{"compound": "an O vacancy holding one H in amorphous In-Y oxide (In:Y = 5:1)", "system": "mean over sites", "method": "HSE06", "remark": "a learned potential made the glass; not checked against measurements; in r2SCAN it would probably ionise first at some sites", "lowest single-hop barrier (charge +1, from H on metal to a hydroxyl) [eV]": 1.16, "lowest single-hop barrier (charge +1, H moves among the metals) [eV]": 1.33}
{"compound": "isolated Sn adatom at the A-type step (square microfacet) of Rh(111)", "method": "transition-state theory on r2SCAN+rVV10 with PBEsol's prefactor", "remark": "this method missed its lab check on barriers; the slab's magnetism may be an artefact", "rate per path of hopping along the step's foot (25 °C) [s⁻¹]": 57000, "rate per path of hopping along the step's foot (100 °C) [s⁻¹]": 2e+06, "rate per path of hopping along the step's foot (250 °C) [s⁻¹]": 1.2e+08, "rate per path of hopping along the step's foot (400 °C) [s⁻¹]": 1.1e+09}